Ta3NbCo8Ga4 (Pm-3m) | WC | theoretical VBM–CBM gap: 0.00 eV
Sc<sub>3</sub>Ge<sub>4</sub> (Cmcm, no. 63), neutral germanium antisite on the scandium site (8-fold site), 42-atom cell, Sc-rich | PET-OMAD-S (machine-learned potential) | defect formation enthalpy ΔH<sub>f</sub>: 4.58 eV
MgScAu2 (P63/mmc), neutral Mg vacancy, 32-atom cell | HSE06 hybrid DFT | density of states within about 0.4 eV of the Fermi energy: 0.457 states/eV per atom
Au<sub>3</sub>In<sub>4</sub>Bi<sub>3</sub> (P3m1, no. 156), (11-20)-oriented surface, 6.7 Å film | HSE12 | theoretical VBM–CBM gap: 0.00 eV
Mg<sub>3</sub>Y<sub>3</sub>Pt<sub>2</sub>Al (P-62m, no. 189), (10-10)-oriented surface, 19.3 Å film | r2SCAN meta-GGA | workfunction: 3.19 eV
LaHfSbO<sub>6</sub> (P312, no. 149), (11-20)-oriented surface, 10.8 Å film | DFT (PBEsol) | surface energy γ: 1.27 J/m2
Sr<sub>3</sub>Al<sub>2</sub>Ge<sub>2</sub> (Immm, no. 71), (010)-oriented surface, 12.0 Å film | r2SCAN meta-GGA | density of states within about 0.2 eV of the Fermi energy: 0.385 states/eV per atom
TaCrAlC (P6<sub>3</sub>mc, no. 186), (10-10)-oriented surface, 5.1 Å film | r2SCAN meta-GGA (remark: doubtful) | spin polarisation of the electronic states near the Fermi level: -2.57 %